DFT results

Compound, Symmetry, Theory, Heat of formation [eV/atom]
EuAg₄Au intermetallic, Cmmm, DFT (PBEsol), -0.2